Simulation summary

With RPBE, we obtain for the (11-23) twin boundary in WC-type MoP (remark: not checked against measurements) a W_sep (work of separation) of 2.64 J m-2.